DFT results

Task: estimate the rev-vdW-DF2 result for the band of the antisymmetric Si-Cl stretch of Cl bonded to Si (one mode per cell) at the reacting site after the step O-H* + Si(nPr)Cl3 → O-Si(nPr)Cl2* + HCl on amorphous SiO₂ surface with 4.1 OH groups per nm² (in-plane cell area of 1.5 nm²) (remark: such values missed their lab check in r2SCAN+rVV10; one small patch, and a learned potential made the glass; the product may have lower forms).
Answer: band position (harmonic approximation) 543 1/cm